First-principles data

[harmonic transition-state theory on r2SCAN+rVV10//rev-vdW-DF2] surface reaction Al(CH3CH(CH2)CH3)3Cl(ads) → Al(CH3CH(CH2)CH3)3(ads) + Cl(ads) on IrAl(110) with mixed Al/Ir termination (remark: the same calculation in rev-vdW-DF2 missed its lab check on barriers; a bond is so stretched that an adsorbate may be little more than its pieces; the barrier may be far too high, as the path may not begin at the reactant's lowest pose; only an estimate, as no saddle converged): log10 of the forward rate constant in s⁻¹ (200 °C) = 6.0, log10 of the forward rate constant in s⁻¹ (300 °C) = 7.0, log10 of the forward rate constant in s⁻¹ (400 °C) = 7.7
[harmonic transition-state theory on rev-vdW-DF2] HCl* → Cl* + H* on Cl-precovered Ir(111) (6.8 Cl atoms/nm²), 1.03 nm² cell (remark: this method missed its lab check on clean surfaces' barriers; an adsorbed state may be short-lived): log10 of the forward rate constant in s⁻¹ (200 °C) = 12.1, log10 of the forward rate constant in s⁻¹ (300 °C) = 12.1, log10 of the forward rate constant in s⁻¹ (400 °C) = 12.1